At the HSE06 level, a neutral O vacancy in K$_2$TiRuO$_6$ (Fm-3m) (40-atom cell, from the pure elements) (remark: doubtful: it includes the strain energy of another functional's geometry) shows an energy of formation of 1.09 eV.